Simulation summary

At the r²SCAN level, stannite Ag2CoSnS4 (remark: not the ground state) shows a computed band gap E_g of 0.42 eV.
According to HSE06, hexagonal NaCuSe (P63/mmc) has a computed band gap E_g of 1.14 eV.